Compound; Symmetry; System; Functional; Remark; ΔE_sub [eV]
In5Al2Sb7; Cm; indium-site tin (Sn_In) (site 1 of 5), 1 in every 15 substituted; PET-OMat-S (machine-learned potential); -; 0.4
stannite-type Cu2CdSiTe4; -; copper-site bismuth (Bi_Cu), 1 in every 8 substituted; r2SCAN meta-GGA; doubtful; 2.9
ZrSe2 (zirconium(IV) selenide); P4/nmm; selenium-site bismuth (Bi_Se) (8-fold site), 1 in every 16 substituted; PET-OMat-S (machine-learned potential); -; 2.4
NaCr3O8; C2/m; oxygen-site nitrogen (N_O) (site 3 of 3), 1 in every 24 substituted; DFT (PBEsol); -; 3.6
D019 Fe3Ga; -; iron-site manganese (Mn_Fe), 1 in every 18 substituted; HSE06 hybrid DFT; doubtful: it includes the strain energy of another functional's geometry; 0.0
FeAl5; I4/mcm; In substituting for Al (2-fold site), 1 in 40; r2SCAN meta-GGA; -; 1.0
Ba5V5O14; P-3m1; oxygen-site bromine (Br_O) (2-fold site), 1 in every 14 substituted; WC; doubtful: it includes the strain energy of another functional's geometry; 3.3
GeSe2 (germanium(IV) selenide); I-42d; germanium-site indium (In_Ge), 1 in every 16 substituted; PET-OMat-S (machine-learned potential); -; -0.2
Hf2Cr3Al; R-3m; aluminum-site zinc (Zn_Al), 1 in every 4 substituted; r2SCAN meta-GGA; -; 0.7
ordered Hg0.5Zn0.5S; P-4m2; sulfur-site chlorine (Cl_S), 1 in every 16 substituted; vdW-DF3-opt1; doubtful: it includes the strain energy of another functional's geometry; 0.3
Fe3Ge; Fm-3m; iron-site copper (Cu_Fe) (next to 8 Fe), 1 in every 24 substituted; DFT (PBEsol); -; 0.7
RhNiP; P4/nmm; nickel-site aluminum (Al_Ni), 1 in every 8 substituted; r2SCAN meta-GGA; -; 1.7
HgWO4 (mercuric tungstate); C2/c; oxygen-site fluorine (F_O) (4-fold site), 1 in every 16 substituted; DFT (PBEsol); -; 0.3
AgIn3; Pm-3m; indium-site magnesium (Mg_In) (10-fold site), 1 in every 18 substituted; PET-OMat-S (machine-learned potential); -; -0.2
La3Sn4Bi; I4/mcm; Ge substituting for Bi, 1 in 4; r2SCAN meta-GGA; -; 0.1
Ge2MnSe4; R-3m; manganese-site titanium (Ti_Mn), 1 in every 4 substituted; rVV10; -; -1.8
ordered Hg0.625Zn0.375Te; P1; zinc-site aluminum (Al_Zn) (site 2 of 3), 1 in every 6 substituted; TM; doubtful: it includes the strain energy of another functional's geometry; 0.6
Hf2ZrN2; R3m; nitrogen-site carbon (C_N) (next to 3 Hf and 3 Zr), 1 in every 14 substituted; DFT (PBEsol); -; 1.9
In2PAs; P4/mmm; Se substituting for As, 1 in 8; r2SCAN+SOC; doubtful: it includes the strain energy of another functional's geometry; -1.2
Cs2Sb2Al2O7; P-3m1; cesium-site potassium (K_Cs), 1 in every 6 substituted; r2SCAN meta-GGA; -; 0.1
rhombohedral LaAlO3; R-3c; Bi substituting for Al, 1 in 8; TM; doubtful: it includes the strain energy of another functional's geometry; 9.0
half-Heusler ZrNiBi; -; nickel-site copper (Cu_Ni), 1 in every 8 substituted; HSE06 hybrid DFT; -; 1.7
NiCuSn4; P4/mmm; Al substituting for Sn, 1 in 16; r2SCAN meta-GGA; -; -0.4
LiNbO2 (lithium niobite); P63/mmc; niobium-site vanadium, 1 in every 8 substituted; MS0; doubtful: it includes the strain energy of another functional's geometry; 0.1
KLiCu2Br4; I222; Zn substituting for Li, 1 in 4; MACE-MPA-0 (machine-learned potential); doubtful: it relaxed to a cell whose proportions differ from the given one's by over 8%; 2.0
Ta3Ti2VC6; P-1; tantalum-site molybdenum (Mo_Ta) (site 2 of 2), 1 in every 6 substituted; DFT (PBEsol); -; 1.3
PdNb2Te6; -; niobium-site tin (Sn_Nb) in a sheet, 1 in every 6 substituted; PET-OMAD-S (machine-learned potential); -; 2.2
Sc5As2Se2; Cmce; scandium-site vanadium (next to 4 As and 2 Se), 1 in every 20 substituted; r2SCAN meta-GGA; -; 1.4
Ba2TiMoO6; I4/mmm; oxygen-site nitrogen (N_O), 1 in every 18 substituted; optB88-vdW; doubtful: it includes the strain energy of another functional's geometry; 2.8
Th2S2SeH2; -; selenium-site arsenic (As_Se) in a sheet, 1 in every 4 substituted; PET-OMat-S (machine-learned potential); -; 1.5
Mg2AuAg; Fm-3m; magnesium-site lithium (Li_Mg), 1 in every 16 substituted; DFT (PBEsol); -; 0.1
TaPt12In3; P4/mmm; indium-site germanium (Ge_In) (site 1 of 2), 1 in every 6 substituted; BEEF-vdW; doubtful: it includes the strain energy of another functional's geometry; 0.5